First-principles data

## a-InGaZnO4 (low density, 5.53 g/cc), O atom (bonded to 2 In, 1 Ga and 1 Zn at 1.92 to 2.31 Å), pristine structure from quench run 2
LAK on r2SCAN geometries results
remark: such values missed their lab check; a learned potential made the glass
¹⁷O quadrupole coupling constant (C_Q): 3.90 MHz